{"compound": "amorphous InGaZnO₄ surface with an OH density of 6.9 nm⁻²", "system": "reaction C3H9OSi* + H* → C3H10OSi at a full inhibitor layer of (dimethylamino)trimethylsilane (bound by SiMe3(NMe2) + H* → SiC3H9* + C2H7N; 3.4 per nm²), 1.16 nm² of surface per supercell", "method": "transition-state theory on rev-vdW-DF2//r²SCAN+rVV10", "remark": "r2SCAN+rVV10 missed its lab check on layers' densities and losses; one patch of a glass that a learned potential made; the slab has a lower form", "E_a,des of the gaseous product at 250 °C (Arrhenius) [eV]": 1.19, "log10(k_des/s⁻¹) of the gaseous product at 250 °C": 6.5}
{"compound": "amorphous Si3N4 with 4.3 NH2 and 4.3 NH per nm²", "system": "reaction C11H19O2* + H2 → Hthd + H* at a full inhibitor layer of 2,2,6,6-tetramethyl-3,5-heptanedione (enol) (bound by Hthd + NH2* → C11H19O2* + NH3; 1.7 per nm²), 1.16 nm² cell, gas at 10 Pa", "method": "transition-state theory on rev-vdW-DF2//r²SCAN+rVV10", "remark": "r2SCAN+rVV10 missed its lab check on layers' densities and losses; its edge-sharing tetrahedra may be unusually reactive; one patch of a glass that a learned potential made; the slab has a lower form", "E_a,des of the gaseous product at 250 °C (Arrhenius) [eV]": 0.62, "log10(k_des/s⁻¹) of the gaseous product at 250 °C": 12.3}
{"compound": "bare molybdenum(110)", "system": "reaction C4H10N* → C4H9N + H* at a full inhibitor layer of butylamine (bound by BuNH2 → C4H10N* + ½ H2; 5.9 per nm²), 1.54 nm² of surface per supercell", "method": "transition-state theory on r²SCAN+rVV10", "remark": "this method missed its lab check on layers' densities and losses", "E_a,des of the gaseous product at 250 °C (Arrhenius) [eV]": 2.19, "lg(A/s⁻¹), desorption of the gaseous product, T = 250 °C": 19.4, "log10(k_des/s⁻¹) of the gaseous product at 250 °C": -1.7}
{"compound": "bare Ru(0001)", "system": "reaction [C4H7O]* + Ru(tmm)(CO)3 → [C4H7O]Ru(tmm)(CO)2* + CO (Ru(tmm)(CO)3 = tricarbonyl(trimethylenemethane)ruthenium) at a full inhibitor layer of butanal (bound by butanal → C4H7O* + ½ H2; 3.8 per nm²), less one molecule per cell,, 1.57 nm² cell, gas at 10 Pa", "method": "transition-state theory on r²SCAN+rVV10", "remark": "not checked against measurements; the separated products may be too high; with estimated vibrations", "E_a,des of the gaseous product at 250 °C (Arrhenius) [eV]": 1.09, "lg(A/s⁻¹), desorption of the gaseous product, T = 250 °C": 14.6, "log10(k_des/s⁻¹) of the gaseous product at 250 °C": 4.1}
{"compound": "amorphous HfO₂ surface with an OH density of 6.7 nm⁻²", "system": "reaction O-H* + Hf(MeCp)2Me(OMe) → O-Hf(MeCp)2(OMe)* + CH4 (Hf(MeCp)2Me(OMe) = methoxo(methyl)bis(methylcyclopentadienyl)hafnium), 10 Pa gas pressure, 1.19 nm² cell", "method": "transition-state theory on HSE06-D3(BJ)//r²SCAN+rVV10", "remark": "not checked against measurements; one patch of a glass that a learned potential made; with estimated vibrations", "E_a,des of the gaseous product at 250 °C (Arrhenius) [eV]": 0.33, "log10(k_des/s⁻¹) of the gaseous product at 250 °C": 12.5}
{"compound": "amorphous SiO₂ surface with an OH density of 4.1 nm⁻²", "system": "reaction [C4H10O2Si]H* + MoCl5 → [C4H10O2Si]MoCl4* + HCl at a full inhibitor layer of butyltrihydroxysilane (bound by Si(nBu)(OH)3 + H* → SiC4H11O2* + H2O; 2.8 per nm²), 10 Pa gas pressure, 1.45 nm² cell", "method": "transition-state theory on rev-vdW-DF2//r²SCAN+rVV10", "remark": "not checked against measurements; one patch of a glass that a learned potential made; the separated products may be too high; the slab has a lower form; with estimated vibrations", "E_a,des of the gaseous product at 400 °C (Arrhenius) [eV]": 0.19, "log10(k_des/s⁻¹) of the gaseous product at 400 °C": 12.9}
{"compound": "amorphous Ta₂O₅ surface with an OH density of 4.7 nm⁻²", "system": "reaction Mo(CO)6 → Mo(CO)5* + CO, 10 Pa gas pressure, 1.27 nm² cell", "method": "transition-state theory on r²SCAN+rVV10", "remark": "not checked against measurements; one patch of a glass that a learned potential made; the slab has a lower form", "E_a,des of the gaseous product at 250 °C (Arrhenius) [eV]": 0.21, "lg(A/s⁻¹), desorption of the gaseous product, T = 250 °C": 14.2, "log10(k_des/s⁻¹) of the gaseous product at 250 °C": 12.2}
{"compound": "amorphous Al₂O₃ surface with an OH density of 7.2 nm⁻²", "system": "reaction O-H* + Si2H6 → O-SiH3* + SiH4, 10 Pa gas pressure, 1.11 nm² cell", "method": "transition-state theory on rev-vdW-DF2//r²SCAN+rVV10", "remark": "not checked against measurements; one patch of a glass that a learned potential made; other bonds change too; the slab has a lower form", "E_a,des of the gaseous product at 250 °C (Arrhenius) [eV]": 0.14, "log10(k_des/s⁻¹) of the gaseous product at 250 °C": 12.2}
{"compound": "bare tungsten(110)", "system": "reaction C6H6N* + NH3 → aniline + NH2* at a full inhibitor layer of aniline (bound by aniline → C6H6N* + ½ H2; 2.0 per nm²), 10 Pa gas pressure, 1.48 nm² cell", "method": "transition-state theory on rev-vdW-DF2//r²SCAN+rVV10", "remark": "r2SCAN+rVV10 missed its lab check on layers' densities and losses; the reference surface relaxed to a lower form", "E_a,des of the gaseous product at 250 °C (Arrhenius) [eV]": 1.69, "log10(k_des/s⁻¹) of the gaseous product at 250 °C": 3.5}
{"compound": "bare copper(111)", "system": "reaction C6H4N3* + H2 → benzotriazole + H* at a full inhibitor layer of benzotriazole (bound by benzotriazole → C6H4N3* + ½ H2; 4.7 per nm²), 10 Pa gas pressure, 1.48 nm² cell", "method": "transition-state theory on optB88-vdW//r²SCAN+rVV10", "remark": "r2SCAN+rVV10 missed its lab check on layers' densities and losses; other bonds change too", "E_a,des of the gaseous product at 250 °C (Arrhenius) [eV]": 1.32, "log10(k_des/s⁻¹) of the gaseous product at 250 °C": 5.6}
{"compound": "Cu₂O(100) with 5.6×10¹⁴ cm⁻² bridging OH (copper native oxide model)", "system": "reaction [C4H9O3P]H* + Hf(NMe2)4 → [C4H9O3P]Hf(NMe2)3* + HNMe2 (Hf(NMe2)4 = tetrakis(dimethylamido)hafnium) at a full inhibitor layer of butylphosphonic acid (bound by BuPO3H2 + OH* → PC4H10O3* + H2O; 5.6 per nm²), less one molecule per cell,, 10 Pa gas pressure, 1.43 nm² cell", "method": "transition-state theory on r²SCAN+rVV10", "remark": "not checked against measurements; a surface atom is drawn up, over an unknown barrier; its electronic state is in doubt; other bonds change too; the reference layer relaxed to a lower form; with estimated vibrations", "E_a,des of the gaseous product at 250 °C (Arrhenius) [eV]": 0.40, "lg(A/s⁻¹), desorption of the gaseous product, T = 250 °C": 16.8, "log10(k_des/s⁻¹) of the gaseous product at 250 °C": 13.0}
{"compound": "H–Si(110) (every top-layer Si singly H-terminated)", "system": "reaction Si-H* + SiH3Cl → Si-Cl* + SiH4, 10 Pa gas pressure, 1.25 nm² cell", "method": "transition-state theory on ωB97M-V//r²SCAN+rVV10", "remark": "not checked against measurements", "E_a,des of the gaseous product at 250 °C (Arrhenius) [eV]": 0.04, "log10(k_des/s⁻¹) of the gaseous product at 250 °C": 12.3}
{"compound": "amorphous WO₃ with 4.1 × 10¹⁴ OH/cm² (model of W native oxide)", "system": "reaction O-H* + Ru(EtCp)2 → O-Ru(EtCp)* + EtCpH (Ru(EtCp)2 = bis(ethylcyclopentadienyl)ruthenium) at a full inhibitor layer of trimethoxy(propyl)silane (bound by Si(nPr)(OMe)3 + H* → SiC5H13O2* + CH4O; 2.0 per nm²), less one molecule per cell,, 10 Pa gas pressure, 1.46 nm² cell", "method": "transition-state theory on rev-vdW-DF2//r²SCAN+rVV10", "remark": "not checked against measurements; one patch of a glass that a learned potential made; with estimated vibrations", "E_a,des of the gaseous product at 250 °C (Arrhenius) [eV]": 0.73, "log10(k_des/s⁻¹) of the gaseous product at 250 °C": 12.5}
{"compound": "bare TiN(100) surface", "system": "reaction C2H3O2* → CH3* + CO2 at a full inhibitor layer of acetic acid (bound by AcOH → C2H3O2* + ½ H2; 5.6 per nm²), 1.78 nm² of surface per supercell", "method": "transition-state theory on optB88-vdW//r²SCAN+rVV10", "remark": "r2SCAN+rVV10 missed its lab check on layers' densities and losses; with estimated vibrations", "E_a,des of the gaseous product at 250 °C (Arrhenius) [eV]": 0.58, "log10(k_des/s⁻¹) of the gaseous product at 250 °C": 10.5}
{"compound": "amorphous TiO₂ surface with an OH density of 4.1 nm⁻²", "system": "reaction O-H* + Ru(EtCp)2 → O-Ru(EtCp)* + EtCpH (Ru(EtCp)2 = bis(ethylcyclopentadienyl)ruthenium) at a full inhibitor layer of aniline (bound by aniline + OH* → C6H6N* + H2O; 2.7 per nm²), less one molecule per cell,, 10 Pa gas pressure, 1.46 nm² cell", "method": "transition-state theory on rev-vdW-DF2//r²SCAN+rVV10", "remark": "not checked against measurements; one patch of a glass that a learned potential made; the separated products may be too high; with estimated vibrations", "E_a,des of the gaseous product at 250 °C (Arrhenius) [eV]": 0.82, "log10(k_des/s⁻¹) of the gaseous product at 250 °C": 10.4}
{"compound": "pristine C54-TiSi₂(001)", "system": "reaction [C4H7O]* + Ru(tmm)(CO)3 → [C4H7O]Ru(tmm)(CO)2* + CO (Ru(tmm)(CO)3 = tricarbonyl(trimethylenemethane)ruthenium) at a full inhibitor layer of butanal (bound by butanal → C4H7O* + H*; 3.8 per nm²), 10 Pa gas pressure, 1.57 nm² cell", "method": "transition-state theory on optB88-vdW//r²SCAN+rVV10", "remark": "not checked against measurements; the slab has a lower form; with estimated vibrations", "E_a,des of the gaseous product at 250 °C (Arrhenius) [eV]": 0.89, "log10(k_des/s⁻¹) of the gaseous product at 250 °C": 7.1}